DFT results

Calculations on La-Ta co-doped m-ZrO₂ (P21/c), 6.25 cat% La and 6.25 cat% Ta (on a (001) polar-phase template at 0% epitaxial strain, in its own energetically favored orientation, one Zr₂₈La₂Ta₂O₆₄ quasirandom configuration) with r2SCAN+rVV10 (remark: not checked against measurements) yield a mean static dielectric constant at fixed strain of 21.2, a static ε^S_33 in the film frame, long axis along the normal and twofold axis in the plane of 17.4, a mean optical dielectric constant of 4.95, a lowest principal low-frequency permittivity at constant strain, electronic plus ionic of 17.0, an ε_2^S (static, ε_1^S ≤ ε_2^S ≤ ε_3^S, principal values) of 22.8 and a largest principal static dielectric constant at fixed strain of 23.7.